{"formula": "K2CoSnO4", "sg": "I-4, #82", "xc": "r2SCAN+U", "electron density of states mass [m_e]": 0.25, "effective density of conduction states at 300 K [per cm³]": 3.1e+18, "distance to the next conduction band of its spin [eV]": 4.17, "distance to the conduction bottom of the other spin [eV]": 0.16, "hole mass [m_e]": 5.1, "hole density of states mass [m_e]": 6.8}
{"formula": "Na2CaP4O12", "sg": "P4/nbm, #125", "xc": "HSE06", "theoretical least direct gap [eV]": 7.51, "theoretical band gap with spin-orbit coupling [eV]": 7.51}
{"formula": "K3Cu2ZnF9", "sg": "P-3m1", "xc": "HSE06", "sizes of the largest moments within atomic spheres (Cu) [μB]": 0.86}
{"formula": "Ca6MgGa5", "sg": "Cmmm", "xc": "r2SCAN", "bulk modulus [GPa]": 39}
{"formula": "CaCoIr", "sg": "Imma, #74", "xc": "r2SCAN", "width of hyperbolic range [eV]": 0.00, "mean interband ε2 from 800 to 2500 nm": 29}
{"formula": "Na2Yb2B2TeO10", "sg": "P21/c, #14", "xc": "r2SCAN", "shear modulus [GPa]": 50.5, "Young's modulus [GPa]": 132, "Poisson ratio": 0.30, "density [g/cm³]": 5.83, "hydrostatic bulk modulus [GPa]": 110, "universal anisotropy index": 0.51}
{"formula": "Cr2GeO4F2", "sg": "Pnma, #62", "xc": "r2SCAN+U", "electron mass (along c) [m_e]": 2.8, "electron mass (along b) [m_e]": 3.1, "electron mass (along a) [m_e]": 5.3}
{"formula": "Ti3VIn2C2", "sg": "P3m1, #156", "xc": "r2SCAN", "volume [Å³/atom]": 15}
{"formula": "C12H8F2N2", "sg": "P21/c, #14", "xc": "r2SCAN+rVV10", "field gradient Vzz (N) [×10²¹ V/m²]": -10.6, "field gradient's asymmetry (N)": 0.31, "quadrupole coupling size (N) [MHz]": 5.24, "highest NQR line (N) [MHz]": 4.34, "field gradient Vzz (F) [×10²¹ V/m²]": 26.9, "field gradient's asymmetry (F)": 0.20}
{"formula": "MgMn2O4", "sg": "P21", "xc": "r2SCAN+U shifted to the HSE06 gap", "refractive index at long wavelengths": 2.23, "electronic permittivity": 4.99, "refractive index at 589 nm": 2.37, "birefringence at long wavelengths": 0.110, "birefringence at 589 nm": 0.158, "Abbe number": 9.6}
{"formula": "Hf4NiZn", "sg": "P4/mcc, #124", "xc": "r2SCAN", "resistivity times mean free path along worst axis [×10⁻¹⁶ Ω m²]": 14.0}
{"formula": "PdAg3Zn4", "sg": "Pmna", "xc": "r2SCAN", "absorption of a small sphere in water (400 to 700 nm) [μm²/μm³]": 19, "absorption of a small sphere in water (700 to 1350 nm) [μm²/μm³]": 2.2}
{"formula": "Mn3Fe", "sg": "Amm2, #38", "xc": "r2SCAN", "electrons per atom (filled shells, Mn 3d)": 5.6, "band centre from the Fermi level (filled shells, Mn 3d) [eV]": -3.15, "electrons per atom (filled shells, Fe 3d)": 6.8, "band centre from the Fermi level (filled shells, Fe 3d) [eV]": -2.30}
{"formula": "RbNa2NpI6", "sg": "R3", "xc": "r2SCAN+U", "net magnetic moment [μB/atom]": 0.4}
{"formula": "CaRh2IrGa4", "sg": "R-3m", "xc": "r2SCAN", "interband ε2 (3 eV)": 11, "interband ε2 (5 eV)": 5.5}
{"formula": "La5NiIn2", "sg": "Pbam, #55", "xc": "r2SCAN", "unscreened plasma energy of free electrons [eV]": 1.92, "least unscreened plasma energy over polarisations [eV]": 1.78, "lowest plasmon [eV]": 11.70, "plasmonic quality −ε1/ε2 at 633 nm": 0.12, "sunlight absorbed by an opaque piece [%]": 41, "daylight through a 10 nm film [%]": 26}
{"formula": "LiHI", "sg": "C2/m, #12", "xc": "r2SCAN+rVV10", "hole mass (at 16° from the normal to the bc plane) [m_e]": 4.2, "hole mass (along b) [m_e]": 5.7, "hole mass (at 16° from c) [m_e]": 18}
{"formula": "La2YMgC", "sg": "P4/mmm, #123", "xc": "r2SCAN", "resistivity times mean free path along worst axis [×10⁻¹⁶ Ω m²]": 23.2}
{"formula": "Bi2Ge3Te6", "sg": "R-3m, #166", "xc": "r2SCAN+rVV10", "field gradient Vzz (Bi) [×10²¹ V/m²]": 3.30, "field gradient's asymmetry (Bi)": 0.00, "quadrupole coupling size (Bi) [MHz]": 33.7, "highest NQR line (Bi) [MHz]": 5.62}
{"formula": "Hf3RuAl3Si2", "sg": "P-62m, #189", "xc": "r2SCAN", "nearest neighbours (Al–Si) [Å]": 2.54, "nearest neighbours (Ru–Al) [Å]": 2.54, "nearest neighbours (Hf–Ru) [Å]": 2.77}
{"formula": "KHgCrF6", "sg": "P-31c, #163", "xc": "r2SCAN+U", "net magnetic moment [μB/atom]": 0.0}
{"formula": "Sc3MoAl8", "sg": "R3m", "xc": "r2SCAN", "mean Bader charge (Sc) [e]": 1.38, "mean Bader charge (Mo) [e]": -0.53, "mean Bader charge (Al) [e]": -0.45}
{"formula": "RbBaPaS4", "sg": "I4mm, #107", "xc": "r2SCAN+rVV10", "mean Bader basin volume (Rb) [Å³]": 28.6, "mean Bader basin volume (Ba) [Å³]": 30.3, "mean Bader basin volume (Pa) [Å³]": 18.1, "mean Bader basin volume (S) [Å³]": 35.1}
{"formula": "La5Pb3", "sg": "P63/mcm, #193", "xc": "r2SCAN", "plasma frequency [eV]": 1.52, "rms Fermi velocity [×10⁵ m/s]": 2.52, "resistivity times mean free path [×10⁻¹⁶ Ω m²]": 58.5, "lowest plasma frequency [eV]": 0.89, "highest plasma frequency [eV]": 2.31, "resistivity times mean free path along best axis [×10⁻¹⁶ Ω m²]": 26.8}